DFT results

| Compound | Symmetry | Method | Remark | Result |
|---|---|---|---|---|
| β-(Al0.125Ga0.875)2O3/β-AlGaO3 heterojunction on a (001) β-AlGaO3 substrate | - | a dielectric-dependent hybrid+SOC | this method failed a lab check: barrier for holes | VBM of β-(Al0.125Ga0.875)2O3 relative to β-AlGaO3 0.110 eV |
| HgZnS (Hg content 37.5%)/Zn0.25Cd0.1875Mg0.5625S heterojunction on a (001) GaAs substrate | - | HSE06+SOC | - | CBM of Zn0.25Cd0.1875Mg0.5625S relative to Hg0.375Zn0.625S 0.956 eV; VBM of Hg0.375Zn0.625S relative to Zn0.25Cd0.1875Mg0.5625S 0.778 eV; theoretical band gap of Hg0.375Zn0.625S 1.83 eV; theoretical band gap of Zn0.25Cd0.1875Mg0.5625S 3.57 eV |
| Im-3m Na(110) on I41/amd ThCl4(101) | - | r²SCAN+rVV10 | this method failed a lab check: work of separation | work of separation 0.402 J/m^2 |
| V2Nb4Si5 | Ibam, no. 72 | r2SCAN | - | net spin moment 0.0 Bohr magnetons per atom |
| cubic Y3KF10 | - | r2SCAN | - | net spin moment 0.0 Bohr magnetons per atom |
| BeS(100) [F-43m]/BaTe3(001) [P-421m] interface | - | r²SCAN+rVV10 with HSE06 band edges | - | VBM of BeS relative to BaTe3 -1.22 eV; CBM of BeS relative to BaTe3 1.47 eV |
| InGaAs (In content 18.75%)/In0.5625Al0.4375As0.9375Sb0.0625 heterojunction on a (001) InP substrate | - | HSE06+SOC | - | CBM of In0.5625Al0.4375As0.9375Sb0.0625 relative to In0.1875Ga0.8125As 0.300 eV; VBM of In0.1875Ga0.8125As relative to In0.5625Al0.4375As0.9375Sb0.0625 0.245 eV; theoretical band gap of In0.1875Ga0.8125As 0.626 eV; theoretical band gap of In0.5625Al0.4375As0.9375Sb0.0625 1.17 eV |
| Cu(111) [Fm-3m] on GaSe(0001) [P-6m2], lattice match 2 | - | r²SCAN+rVV10 | this method failed a lab check: work of separation | work of separation 0.610 J/m^2 |
| SrO(100) [Fm-3m]/SrTe(100) [Fm-3m] interface | - | r²SCAN+rVV10 with HSE06 band edges | - | VBM of SrO relative to SrTe -1.53 eV; CBM of SrO relative to SrTe 1.05 eV |
| Cmcm YSi(010) on Pm-3m FeRh(110) | - | r²SCAN+rVV10 | - | work of separation 2.70 J/m^2; smallest cross-interface atomic separation 2.60 Å; contact potential -2.40 eV |
| I4/mmm Ba2ZrS4(001) on Fm-3m KI(100) | - | r²SCAN+rVV10 | - | work of separation 0.561 J/m^2; smallest cross-interface atomic separation 3.08 Å; interface dipole potential 0.277 eV |
| Ca(111) [Fm-3m] contact on InVO4(112) [Cmcm], lattice match 3 | - | r²SCAN+rVV10 with HSE06 band edges | this method failed a lab check: a barrier's change between two metals on one substrate | barrier height Φ_Bn 0.426 eV; barrier height Φ_Bp 4.22 eV |